harmonic transition-state theory on optB88-vdW//rev-vdW-DF2 gives the reaction RuCp2* → Ru(cyclo[CCHCHCHCH])(Cp)* + H* on Ru(0001) precovered with 7.5 NH per nm² (A = 1.59 nm²) (remark: the same calculation in rev-vdW-DF2 missed its lab check on clean surfaces' barriers; the layer has a lower arrangement that the search missed; any barrier to entering the layer is left out; may be too fast, as any rise to the separated fragments isn't counted) a log10 of the unblocked reaction probability per gas-surface encounter at 300 °C (no blocking by the layer) of -0.4.

r2SCAN+rVV10 predicts that a bilayer of SnSSe (S-Sn-Se from the bottom) in AbC BcA stacking (sites lettered from the bottom, anions in capitals) (remark: not checked against measurements) has a ΔE_stack vs. AbC AbC of 12.70 meV per unit cell, an electrostatic potential difference (vacuum above minus vacuum below) of 574.9 mV and an interlayer electron transfer (bottom to top) of 0.94 ×10¹² cm⁻².